Simulation summary

amorphous InGaZnO4, O atom (bonded to 2 Ga and 1 Zn at 1.84 to 1.95 Å), defect-free, quenched sample 6
functional: LAK on r2SCAN geometries
remark: such values missed their lab check; a learned potential made the glass
C_Q(¹⁷O): 3.50 MHz